DFT results

We ran TM on Ce2Rh [R-3m] and found that its V/N is 23.0 A^3/atom.